Compound & Symmetry & System & Method & CBM depth below vacuum [eV] \\
\hline
F$_{8}$MgY$_{2}$(001) surface & C2/m & 4.3 Å film & PBEsol & 2.07 \\